[DFT-r2SCAN] Al2Si2O7, slab cut parallel to the (010) plane, ca. 12 Å thick, in the ordered crystal's own setting: ionization energy = 7.86 eV
[DFT (LDA)] SrTcO3 (space group C2/m), (100) facet, 12.2 Å thick: ionization energy = 3.74 eV